crystal	case	theory	remark	result
wurtzite GaN	complex formed by an interstitial F atom and a Sc-on-Ga substitution, charge 0, spin 1/2, about Cs symmetry, nucleus: N with 4 Ga at 1.93 to 1.96 Å, 2.77 Å from the atom with the most spin	r²SCAN on HSE06 geometries	this charge is never the stable one	CQ(¹⁴N) 0.21 MHz; atomic spin population (Voronoi partitioning) 0.080 electrons
m-HfO2	complex formed by an Y-on-Hf substitution and a C-on-O substitution, charge +2, at a 3-fold site of O, C1 symmetry, atom: the defect's C, with 2 O, 2 Hf and 1 Y as neighbours	r²SCAN	-	Einstein frequency along the stiffest axis (all other atoms fixed) 881 cm-1; Einstein-oscillator wavenumber ν̃_E for one atom vibrating along its second-stiffest axis in an otherwise rigid lattice 752 cm-1; Einstein wavenumber along the softest principal axis (all other atoms fixed) 469 cm-1